Computed values

SbAsTa2O8 (Pnn2) by DFT-PBE → average bond length from Sb to its 2 closest atoms 2.069 Å